PBEsol gives ordered Cd0.4Hg0.4Zn0.2Te (Cm) a volume of 33 Å³ per atom. GAM gives Ca3SbBrCl2 (P4/mmm) a volume of 32 Å³ per atom.